Computed values

In2BiTe (R-3m) was studied in r2SCAN+rVV10, where its ρλ figure of merit equals 16.2 10⁻¹⁶ Ω m², its product of bulk resistivity and mean free path along the most favourable axis equals 15.5 10⁻¹⁶ Ω m², its worst-axis ρλ product equals 18.1 10⁻¹⁶ Ω m² and its spin polarization of the current (negative for minority spin) equals 0.00 %.
The (210) surface of Pr2Ga (Pnma) was studied in r2SCAN+rVV10, where its surface formation energy equals 1.04 J/m^2.
Within r2SCAN, the (015) facet of Hf$_{3}$Cu$_{4}$Ga$_{4}$ (Immm, no. 71) is found to have a work function of 4.30 eV.
Within r2SCAN, the (321) facet of A15 Ta$_{3}$Sn is found to have a surface formation energy of 2.20 J/m^2.
Hf3Co4Zn (R-3m) was studied in r2SCAN, where its computed E$_{gap}$ equals 0.00 eV.
Li2BaSiTe4 (I-42m) was studied in r2SCAN, where its κ$_{lat}$ along the a axis at 300 K from the phonon Boltzmann equation in r2SCAN equals 2.11 W/(m K), its lattice contribution to the thermal conductivity along b at 300 K (Boltzmann transport, r2SCAN meta-GGA) equals 2.11 W/(m K), its c-axis κ$_{lat}$ at 300 K from first-principles Boltzmann transport (r²SCAN) equals 1.62 W/(m K), its r2SCAN BTE mean free path Λ$_{50}$ at 50% thermal conductivity accumulation at 300 K equals 21.0 nm, its mean κ$_{lat}$ at 300 K with no phonon–isotope scattering (r2SCAN phonon BTE) equals 1.99 W/(m K) and its four-phonon contribution to the total scattering rate of heat-carrying phonons at 300 K (BTE, r2SCAN) equals 11.4 %.
The (021) surface of Sc5Se3 (Pnma) was studied in r2SCAN, where its work function equals 3.18 eV.
CsAu$_{3}$Pb$_{4}$ (P4/mmm, no. 123) was studied in r2SCAN, where its E$_{f}$ equals -0.17 eV atom⁻¹.